First-principles data

1. Ga4AuY (Cmcm, No. 63): r2SCAN C_abs/V of a small sphere in water (400–700 nm) 11 μm²/μm³, C_abs/V of a small sphere in water (700–1350 nm) 3.4 μm²/μm³
2. C8H16N4O5 (P21, No. 4): r²SCAN+rVV10 electron occupation of the 2p subshell per nitrogen atom 3.7, barycentre of the filled part of the N 2p band referenced to the valence band edge Ev -5.75 eV
3. Mg30SnVO32 (P4/mmm): r²SCAN+U shortest Mg–O bond length 1.95 Å, shortest V–O bond length 2.14 Å, shortest Sn–O bond length 2.30 Å
4. ordered Ba0.25Ca0.75Au (P4/mmm, No. 123): r2SCAN heat of formation -0.77 eV per atom